First-principles data

According to PET-OMAD-S (machine-learned potential), MoVSi₂ [P2/m, monoclinic] has a bulk modulus B0 of 192 GPa.